First-principles data

[HSE06] VZr₂HfN₄ [Pmmm]: magnetization M = 0.27 μ_B/atom